DFT (r2SCAN) predicts that Hf₂Zr₂C₂SeS [P-6m2] (1 + 1 superlattice) has a density of 8.934 g/cm³, a mean distance to the nearest neighbour of 2.412 Å, a lattice constant a of 3.429 Å, a lattice constant c of 12.31 Å, a mean distance from S to its 6 nearest neighbours of 2.678 Å and a mean distance from Se to its 6 nearest neighbours of 2.781 Å.

hybrid DFT (HSE06) predicts that CaSn2S3 [P-3m1] has a density of 4.230 g/cm³, a mean distance to the nearest neighbour of 2.886 Å, a lattice constant a of 4.095 Å, a lattice constant c of 10.10 Å and a mean distance from S to its 6 nearest neighbours of 2.903 Å.

DFT (r2SCAN) gives TaWCo₈Cu₂ [P-4m2] (1 + 1 superlattice) (remark: doubtful: a missing or small moment may come from starting with too little spin, or none) a density of 11.73 g/cm³, a mean distance to the nearest neighbour of 2.398 Å, a lattice constant a of 4.586 Å, a lattice constant c of 6.482 Å, a mean distance from Ta to its 16 nearest neighbours of 2.730 Å and a mean distance from W to its 16 nearest neighbours of 2.709 Å.

hybrid DFT (HSE06) gives AlGaSSe₂ [Imm2] (1 + 1 superlattice) a density of 3.446 g/cm³, a mean distance to the nearest neighbour of 2.296 Å, a lattice constant a of 6.966 Å, a lattice constant b of 7.023 Å, a lattice constant c of 11.30 Å and a mean distance from Ga to its 4 nearest neighbours of 2.399 Å.

DFT (r2SCAN) gives SrRhO [P4₂/mmc] a density of 6.305 g/cm³, a mean distance to the nearest neighbour of 2.172 Å, a lattice constant a of 3.859 Å, a lattice constant c of 7.305 Å and a mean distance from Sr to its 4 nearest neighbours of 2.657 Å.

DFT (r2SCAN) gives Y6PdPtZn4 [Pmmm] (2 + 2 superlattice) a density of 6.866 g/cm³, a mean distance to the nearest neighbour of 3.032 Å, a lattice constant a of 3.544 Å, a lattice constant b of 10.50 Å, a lattice constant c of 14.25 Å and a mean distance from Pd to its 8 nearest neighbours of 3.040 Å.

hybrid DFT (HSE06) gives SrLaNO [R3m] a density of 5.907 g/cm³, a mean distance to the nearest neighbour of 2.541 Å, a lattice constant a of 3.710 Å, a lattice constant c of 18.15 Å and a mean distance from Sr to its 6 nearest neighbours of 2.686 Å.

DFT-PBEsol predicts that HfFe₄Zn [F-43m] has a density of 10.33 g/cm³, a mean distance to the nearest neighbour of 2.490 Å, a lattice constant a of 6.697 Å and a mean distance from Hf to its 16 nearest neighbours of 2.809 Å.

r2SCAN+D3(BJ) predicts that Hf₂ZrSnS₇Te [Cm] (1 + 1 superlattice) has a density of 5.298 g/cm³, a mean distance to the nearest neighbour of 2.556 Å, a lattice constant a of 25.30 Å, a lattice constant b of 3.650 Å, a lattice constant c of 6.452 Å and a β of the conventional cell of 104.8 °.

DFT (r2SCAN) gives Zr₂Ge [I4/mcm] a density of 7.046 g/cm³, a mean distance to the nearest neighbour of 2.807 Å, a lattice constant a of 6.668 Å, a lattice constant c of 5.408 Å and a mean distance from Ge to its 10 nearest neighbours of 2.827 Å.

hybrid DFT (HSE06) gives CaMgZn₂O₂S₂ [P3m1] (1 + 1 superlattice) a density of 3.732 g/cm³, a mean distance to the nearest neighbour of 2.093 Å, a lattice constant a of 3.620 Å, a lattice constant c of 11.42 Å, a mean distance from Ca to its 3 nearest neighbours of 2.237 Å and a mean distance from Mg to its 3 nearest neighbours of 2.168 Å.

r2SCAN+rVV10 gives PbTlSeBr [R3m] a density of 7.310 g/cm³, a mean distance to the nearest neighbour of 3.096 Å, a lattice constant a of 4.341 Å, a lattice constant c of 23.82 Å and a mean distance from Pb to its 6 nearest neighbours of 3.099 Å.